We ran r2SCAN+rVV10 on amorphous Si0.78B0.13Al0.09O1.62N0.18 (remark: a learned potential made the glass) and found that its harmonic heat capacity (100 K) is 0.259 J/(g K), its harmonic heat capacity (150 K) is 0.412 J/(g K), its harmonic heat capacity (200 K) is 0.544 J/(g K), its harmonic heat capacity (250 K) is 0.655 J/(g K), its harmonic heat capacity (300 K) is 0.750 J/(g K) and its harmonic heat capacity (400 K) is 0.896 J/(g K).